Calculated properties

Q: What does PBEsol ΔSCF on r2SCAN+rVV10 geometries give for a surface Zn atom (bonded to 3 O, and to Cl of the adsorbate; 1.4 Å below the adsorbate-free surface's top heavy atom; one of 2 alike) beside reacted HCl (split into Cl (on Zn) and H (on O)) on hydroxylated (0001) surface of wurtzite ZnO with 5.6 bridging OH groups per nm² (at a coverage of 0.92/nm²) (remark: its lab check passed, but had no case like this; the slab has an unscreened polarization field; the slab's own field lowers the top's lines by roughly 0.2 eV against the substrate's; other products may be lower)?
A: The Zn 2p3/2 binding energy shift relative to the substrate peak is 0.45 eV.

Task: estimate the r2SCAN ΔSCF on r2SCAN+rVV10 geometries result for a Zn atom (in C2H5Zn; bonded to C, and to 4 Cu of the surface) of the adsorbed product of the step ZnEt2 → ZnEt* + Et* on clean Cu(100) (at a coverage of 0.99/nm²) (remark: not checked against measurements; the product may have lower forms).
Answer: work-function-corrected Zn 2p3/2 core-level shift relative to Zn bonded to 2 C in gaseous ZnEt2 (adsorbate-free surface Φ added) -2.70 eV, initial-state part of the Zn 2p3/2 shift (relative to Zn bonded to 2 C in gaseous ZnEt2, after adding the adsorbate-free surface's work function) 0.57 eV and final-state (screening) part of the Zn 2p3/2 shift (relative to Zn bonded to 2 C in gaseous ZnEt2, after adding the adsorbate-free surface's work function) -3.27 eV